Calculated properties

DFT-HSE06 run on PHF4 (Pnma) finished: calculated Eg = 10.17 eV
DFT-r2SCAN run on Y5Si3 (P63/mcm) finished: calculated Eg = 0.00 eV; vs experiment: band gap 0 eV (a metal, no gap)